Calculated properties

| Formula | Symmetry | System | Functional | Remark | Formation enthalpy [eV atom⁻¹] |
|---|---|---|---|---|---|
| Sr3Ca3Sn10 | C2 | - | DFT-LDA | doubtful: it includes the strain energy of another functional's geometry | -0.60 |
| Al2Mg2Se3Te2 | P-3m1 | two-dimensional (2D) nanosheet, layer number N = 1 | r2SCAN+D4 | - | -1.03 |
| BaCu2P2 | I4/mmm | - | vdW-DF2 | doubtful: it includes the strain energy of another functional's geometry | -0.47 |
| ordered Ba0.5Sr2.5Au2Zn2As4 | C2/m | - | DFT (PBEsol) | - | -0.79 |
| In2Ir2PdTi3Zn | Amm2 | - | DFT (PBEsol) | - | -0.55 |
| Nb3Ni2 | I4/mmm | - | MACE-MPA-0 (machine-learned potential) | - | -0.15 |
| SrCaScAg4Ge3 | I212121 | - | PET-MAD-S 1.6 (machine-learned potential) | - | -0.36 |
| AlCuNi | I4mm | - | DFT-LDA | doubtful: it includes the strain energy of another functional's geometry | -0.35 |
| Ge5Si | P-62m | - | SCAN | doubtful: it includes the strain energy of another functional's geometry | 0.03 |
| AlCu3GaY2 | Cm | - | PET-MAD-S 1.6 (machine-learned potential) | - | -0.40 |
| MoV2 | I4/mmm | - | WC | doubtful: it includes the strain energy of another functional's geometry | -0.09 |
| I2S2Zr | P-1 | - | r2SCAN+D3(BJ)-ATM | doubtful: it includes the strain energy of another functional's geometry | -1.30 |